Calculated properties

Calculations on rhombohedral In₂Al₃As₂Sb₃ in R3m, no. 160 (at the lattice parameters of In₂Ga₃As₂Sb₃) with DFT-r2SCAN (remark: doubtful: the gap is so narrow that the bands may be crossed or inverted) yield a theoretical minimum vertical band gap of 0.042 eV. Calculations on monoclinic AgGaSTe in Cc, no. 9 with DFT-r2SCAN yield a lowest Γ-point phonon frequency excluding acoustic modes (imaginary reported as negative) of 32.51 1/cm. Calculations on monoclinic BaSrPtI in P2₁/m, no. 11 with DFT-HSE06 yield a theoretical E_gap of 0.0 eV. Calculations on hexagonal KSrCO₃F in P6̄m2, no. 187 ((0001)-plane biaxial strain: -3%) with DFT-PBEsol yield an E_strain of 13.19 meV per atom and a mean in-plane normal stress in the tension-positive convention of -4.418 GPa. With DFT-PBEsol, we obtain for triclinic CsPbSe₃ in P1̄, no. 2 (remark: doubtful) an average electronic part of the relative permittivity of 10.62 and a n_avg (long-wavelength limit, mean over directions) of 3.259. With r2SCAN+rVV10, we obtain for tetragonal YNiAl₅ in P4/mmm, no. 123 an average volume per atom of 17 A^3/atom. Calculations on Hf3Bi2 in R-3m with DFT-PBEsol yield a lowest Γ-point phonon frequency excluding acoustic modes (imaginary reported as negative) of 58.28 1/cm. Calculations on tetragonal AgMgSn in I4mm, no. 107 (at the lattice parameters of AgInSn) with BEEF-vdW (remark: doubtful) yield an avg. Fermi velocity vF of 10.08 10⁵ m/s. With DFT (LDA), we obtain for orthorhombic Cr₂Ru₃Ir₃ in Fmmm, no. 69 (remark: doubtful: it includes the strain energy of another functional's geometry) a formation energy per atom of 0.0 eV/atom. Calculations on monoclinic RbAsS₂ in Cc, no. 9 with SevenNet-0 (machine-learned potential) yield an average volume per atom of 35 A^3/atom. Calculations on tetragonal TiVSi in P4/nmm, no. 129 (ε_[100] = +2%, uniaxial) with DFT-r2SCAN (remark: without LO-TO splitting) yield a top zone-centre optical mode of 413 1/cm. Calculations on rhombohedral SrGaB₂O₆ in R3̄, no. 148 ((0001)-plane biaxial strain: +1%) with PET-OMat-S (machine-learned potential) (remark: without LO-TO splitting) yield a top zone-centre optical mode of 1161 1/cm.